Calculated properties

a-InGaZnO4 (low density, 5.24 g/cc), O atom (bonded to 1 In, 1 Ga and 1 Zn; 3.79 Å from the defect) at an O vacancy holding one H (charge -1; as H on metal; the missing O was bonded to 2 In and 2 Zn; nearest metals Zn at 2.1 Å, In at 2.2 Å, In at 2.3 Å, Zn at 2.3 Å and Ga at 3.4 Å)
functional: LAK on r²SCAN geometries
remark: such values missed their lab check; a learned potential made the glass; it may ionize in a larger cell; metals trap two of the electrons, and in HSE06 such forms are almost never as stable as charge +1
¹⁷O NMR quadrupolar coupling parameter C_Q: 4.42 MHz

[Ni(HO2)(OH)(H2O)4](aq), octahedral, triplet, ligand bound by 1 O, protonated at O; ligand, in any protonation state: peroxide
functional: ωB97M-V/SMD//B3LYP-D4 with no outer waters
orbital energy of the HOMO: -8.545 eV
ε_LUMO (orbital may be diffuse): 0.622 eV
implicit solvation energy: -203.0 kJ mol⁻¹
molecular electric dipole moment: 11.97 D

removal of one iodine atom from an isolated SiHI2 molecule to leave SiHI
functional: ωB97M-V//ωB97X-D3(BJ)
remark: not checked against measurements
D_0: 1.73 eV

Si, complex of a boron substitutional and an antimony substitutional, charge 0, C3v symmetry, atom: the defect's B, with 3 Si and 1 Sb as neighbours
functional: r2SCAN
largest eigenvalue of the on-site force-constant matrix (all other atoms held fixed): 13.8 eV/Å²
on-site force constant along the intermediate principal axis (all other atoms fixed): 13.8 eV/Å²
minimum principal value of the onsite force-constant tensor Φii (all other atoms clamped): 10.2 eV/Å²

gaseous Mo(EtCp)(CO)2⁺, singlet, rearranged, cation of: dicarbonyl(ethylcyclopentadienyl)molybdenum
functional: ωB97X-D3(BJ)
remark: a ground state's spin is unsure
ZPE: 4.340 eV

bare Ru(0001), inhibitor layer of benzoic acid (bound by PhCOOH → C7H5O2* + ½ H2), 1.57 nm² cell
functional: rev-vdW-DF2//r²SCAN+rVV10
remark: r2SCAN+rVV10 missed its lab check on layers' densities and losses
saturation coverage θ_sat (filled until no sites remain or further molecules gain over 2.0 eV less than the first): 1.9 molecules per nm²

unsupported (011) nanosheet comprising 8 cationic layers of orthorhombic Pca21-Hf0.5Zr0.5O2, polar axis c, Hf and Zr in alternate planes, with 1 × (O replaced by NH) on each face per 37 Å² cell, faces named by its polarization as cut
functional: LDA on r²SCAN+rVV10 geometries
remark: not checked against measurements; the film left that phase as it relaxed, and what it became depends on the search; rough, as the bare film leaves this phase
ΔE per O → NH substitution vs. the bare slab (NH3 in, H2O out, negative if favorable): 1.105 eV

gas-phase reaction [CaF2]2 → 2 CaF2
functional: a collision-limit estimate on ωB97M-V//PBE0-D3(BJ)
remark: not checked against measurements
log10 of an upper bound on the high-pressure rate constant in s⁻¹ at 200 °C: -11.0
log10 of an upper bound on the high-pressure rate constant in s⁻¹ at 300 °C: -5.9
log10 of an upper bound on the high-pressure rate constant in s⁻¹ at 400 °C: -2.3

the reaction CH3CH2CH* → CH3CH2C* + H* on Co(0001)
functional: optB88-vdW//rev-vdW-DF2
remark: not checked against measurements
reaction energy with each species adsorbed separately: -0.58 eV

sulfur–bromine neutral-atom pair in isolation, Φ = V/VC, with VC the bare-nucleus Coulomb repulsion, lowest electronic state found
functional: scalar-relativistic r²SCAN
remark: not checked against measurements
screening function at an interatomic distance of 0.2 Å: 0.259
screening function at an interatomic distance of 0.25 Å: 0.199
screening function at an interatomic distance of 0.3 Å: 0.155
screening function at an interatomic distance of 0.35 Å: 0.124
screening function at an interatomic distance of 0.4 Å: 0.101
screening function at an interatomic distance of 0.45 Å: 0.0844

the reaction AlCl3* → AlCl2* + Cl* on Ir(111)
functional: harmonic transition-state theory on r²SCAN+rVV10//rev-vdW-DF2
remark: the same calculation in rev-vdW-DF2 missed its lab check on barriers
log10 of the forward rate coefficient in s⁻¹ at 200 °C: 9.5
log10 of the forward rate coefficient in s⁻¹ at 300 °C: 10.1
log10 of the forward rate coefficient in s⁻¹ at 400 °C: 10.5
log10 of the reverse rate constant in s⁻¹ at 300 °C, per site at unit coverages: 9.1
log10 of the probability of reaction per surface impingement from the gas at 300 °C: 0.0

undercoordinated Si atom with three Si neighbours near the interface of an Al2O3/SiO2 stack on Si(001), 0.5 Å deep in Si, interface 1, top SiO2/Si(001) interface
functional: TASK
remark: one site in one model; the same calculation in HSE06 failed its lab check
effective correlation energy U_eff at charge state 0: 0.92 eV

the gas-phase dissociative ionization e⁻ + ZnCl(OiPr) → ZnCl⁺ + OiPr + 2 e⁻
functional: r²SCAN-D4//ωB97X-D3(BJ)
remark: not checked against measurements
minimum energy thermochemically required for the reaction at 0 K: 12.57 eV

O-transfer step from adsorbed COOH to the Rh(111) surface, COOH* → COH* + O*
functional: rev-vdW-DF2
O–C distance in the transition state, breaking bond: 1.83 Å
absolute value of the transition-state imaginary frequency, frozen slab: 546 cm⁻¹
q_ads(TS), net Bader charge: -0.65 e
zero-point vibrational energy correction to the forward reaction barrier: -0.09 eV

wurtzite AlN alloyed with Ca and Si at 8.33% and 8.33% of the cation sites, respectively, (0001) thin film under 0% biaxial strain, one quasirandom Al40Ca4Si4N48 supercell
functional: LDA
remark: the same calculation in r2SCAN+rVV10 missed its lab check
ion-clamped dielectric constant perpendicular to c: 4.65
electronic contribution-only relative permittivity ε∞,33, 3 ∥ c: 4.84

gaseous ZnMeCl, name: chloro(methyl)zinc
functional: binary-encounter-Bethe (BEB) theory on Hartree-Fock orbitals with an ωB97M-V threshold
remark: not checked against measurements
electron-impact ionisation rate coefficient for Maxwellian electrons at kT = 2 eV: 1.6e-16 m³/s
electron-impact ionisation rate coefficient for Maxwellian electrons at kT = 3 eV: 1.5e-15 m³/s
electron-impact ionisation rate coefficient for Maxwellian electrons at kT = 5 eV: 1.1e-14 m³/s
electron-impact ionisation rate coefficient for Maxwellian electrons at kT = 10 eV: 6e-14 m³/s